With DFT (LDA), we obtain for the (10-10) surface of wurtzite AlP [P63mc] (10.0 Å film) a surface energy σ of 0.98 J/m^2.
Calculations on the (100) BaCdSbF surface [P4/nmm] (4.6-Å-thick slab) with DFT-PBE yield an ionization potential of 3.71 eV.
With DFT (r2SCAN), we obtain for I substituting for Se in Mg2SSe [P-4m2] (1 in 8) an a-axis lattice constant of 4.127 angstrom, a c-axis lattice parameter of 5.839 angstrom, an average nearest-neighbor distance at the 4-coordinate dopant site of 2.953 angstrom and a change in average atomic volume of 2.218 %.
Calculations on a (010) film of CdHgZnTe3 (about 9 Å thick ({100} on the underlying tetragonal axes), with S for the outermost Te) with DFT-PBE yield an E_vac − E_CBM of 4.81 eV.
With DFT (LDA), we obtain for the point defect Se_P in FePI [Pmn21] (1/8 substitution) (remark: doubtful: the moment doesn't fit the electron count, so bands are partly filled on this k-mesh) a total magnetization of the cell of 0.601 Bohr magnetons and a maximum atom-resolved spin moment of 0.174 Bohr magnetons.
With DFT-PBEsol, we obtain for a (11-20)-oriented slab of AlBN2 (≈7-Å-thick layer with the outermost Al substituted by In, indices in the ordered crystal's lattice basis) a mean nearest-neighbour distance of 1.615 angstrom, a thickness d from the bottommost to the topmost atom of 6.469 angstrom and a minimum distance d_min from a substitution site to any atom in the rest of the slab of 2.082 angstrom.
With DFT-PBEsol, we obtain for NiAs-type CrTe an electronic density of states near the Fermi level (within about 0.4 eV) of 0.665 states/eV per atom, a spin polarisation near the Fermi level of 35.96 % and a maximum atom-resolved spin moment of 3.302 Bohr magnetons. As measured, it has an ordered moment of 2.45 μB (NiAs type, for Cr).
Calculations on the point defect Ti_Mg^× in a sheet of MgTiO3 (30-atom host supercell) with DFT-PBEsol yield a computed largest gap near EF of 2.624 eV and a computed energy separation between the highest filled and lowest empty states of 0.000 eV.
Calculations on Cs2CdSeSO6 [R3m] with DFT-PBEsol yield a relative permittivity εr (electronic contribution, averaged over directions) of 3.319, a long-wavelength index of refraction (isotropic average) of 1.822 and a birefringence Δn (ne − no) of -0.137.
With DFT-PBEsol, we obtain for SnGe2S4O2 [P1] a hole effective mass (harmonic mean over directions) of 0.954 mₑ and a mixing enthalpy with respect to C2 SnGe2O6 and C2 SnGe2S6 of 33.64 meV atom⁻¹.
Calculations on Cd2Hg2SSe3 [Pm] with DFT-PBEsol yield a cell volume per atom of 27.7 Å^3/atom.
With DFT (r2SCAN), we obtain for GeSiO4 [P2] a relative permittivity εr (electronic contribution, averaged over directions) of 2.637 and a long-wavelength index of refraction (isotropic average) of 1.624.